DFT results

Compound, Space group, Theory, Remark, Result
cubic ZrAu, "Pm-3m, no. 221", PBEsol, doubtful, crystallographic density D_x 12.34 g/cm^3
trigonal RuCoIrSi6, "P3m1, no. 156", PBE, -, crystallographic density D_x 6.626 g/cm^3; mean nearest-neighbor separation 2.371 Å; unit-cell edge length a 3.821 Å; c 10.32 Å; mean bond length between the Ir site and its 8 nearest neighbours 2.479 Å
antiperovskite Fe3RhN, "Pm-3m, no. 221", PBE, -, crystallographic density D_x 8.334 g/cm^3; mean nearest-neighbor separation 2.080 Å; unit-cell edge length a 3.841 Å; mean bond length between the Rh site and its 12 nearest neighbours 2.716 Å
AgAu4Al, P-6m2, PBEsol, -, crystallographic density D_x 15.13 g/cm^3; mean nearest-neighbor separation 2.684 Å; unit-cell edge length a 4.570 Å; c 5.599 Å; mean bond length between the Al site and its 11 nearest neighbours 2.854 Å